Computed values

We ran PBE0-D3(BJ)//ωB97X-D3(BJ) on the gas-phase dissociation GaCl2(StBu) → GaCl(StBu) + Cl (remark: not checked against measurements) and found that its bond dissociation energy D_0 is 4.15 eV.

When the reaction TaCl5(NH3)(g) → TaCl4(NH3)(g) + Cl(g) is calculated with r²SCAN-D4//ωB97X-D3(BJ) (remark: not checked against measurements), the bond dissociation energy D_0 is 3.94 eV.

We ran CCSD(T)//ωB97X-D3(BJ) on the reaction SiF2(SH)(g) → SiF(SH)(g) + F(g) (remark: not checked against measurements) and found that its bond dissociation energy D_0 is 4.62 eV.

When the gas-phase dissociation Mg(NMe2)(OH) → Mg(OH) + NMe2 is calculated with B2GP-PLYP-D3(BJ)//ωB97X-D3(BJ) (remark: not checked against measurements), the bond dissociation energy D_0 is 2.84 eV.

We ran PBE0-D3(BJ)//ωB97X-D3(BJ) on the gas-phase dissociation ZrCp2Cl2 → ZrCpCl2 + Cp (remark: not checked against measurements) and found that its bond dissociation energy D_0 is 3.67 eV.

We ran r²SCAN-D4//ωB97X-D3(BJ) on the gas-phase dissociation ZnCl2(NHMe2) → ZnCl2 + HNMe2 (remark: not checked against measurements) and found that its bond dissociation energy D_0 is 1.09 eV.

When the reaction MoF3(g) → MoF2(g) + F(g) is calculated with r²SCAN-D4//ωB97X-D3(BJ) (remark: not checked against measurements), the bond dissociation energy D_0 is 5.47 eV.

When the gas-phase dissociation 4-MeOC6H4NH2 → C6H6N (SMILES Nc1cc[c]cc1) + OCH3 (parent molecule: 4-methoxyaniline) is calculated with r²SCAN-D4//ωB97X-D3(BJ) (remark: not checked against measurements), the bond dissociation energy D_0 is 3.96 eV.

We ran B2GP-PLYP-D3(BJ)//ωB97X-D3(BJ) on the gas-phase dissociation AlMe(OAc) → Al(OAc) + CH3 (remark: not checked against measurements) and found that its bond dissociation energy D_0 is 1.85 eV.

We ran ωB97M-V//ωB97X-D3(BJ) on the gas-phase dissociation GeH2Me2 → GeH2Me + CH3 (remark: not checked against measurements) and found that its bond dissociation energy D_0 is 3.36 eV.

We ran ωB97M-V//ωB97X-D3(BJ) on the gas-phase dissociation Sn(NMe2)3 → Sn(NMe2)2 + NMe2 (remark: not checked against measurements) and found that its bond dissociation energy D_0 is 0.78 eV.

We ran CCSD(T)//ωB97X-D3(BJ) on the gas-phase dissociation ZnH(NEtMe) → Zn(NEtMe) + H (remark: not checked against measurements) and found that its bond dissociation energy D_0 is 3.52 eV.

We ran B2GP-PLYP-D3(BJ)//ωB97X-D3(BJ) on the gas-phase dissociation Hf(SiMe3)Cl3 → Hf(SiMe3)Cl2 + Cl (remark: not checked against measurements) and found that its bond dissociation energy D_0 is 5.58 eV.

We ran r²SCAN-D4//ωB97X-D3(BJ) on the reaction MoCl2Br3(g) → MoCl2Br2(g) + Br(g) (remark: not checked against measurements) and found that its bond dissociation energy D_0 is 1.44 eV.

We ran B2GP-PLYP-D3(BJ)//ωB97X-D3(BJ) on the gas-phase dissociation AlMe2(iBu) → AlMe(iBu) + CH3 (remark: not checked against measurements) and found that its bond dissociation energy D_0 is 3.45 eV.

When the gas-phase dissociation BH3(OMe2) → BH2(OMe2) + H is calculated with ωB97M-V//ωB97X-D3(BJ) (remark: not checked against measurements), the bond dissociation energy D_0 is 4.40 eV.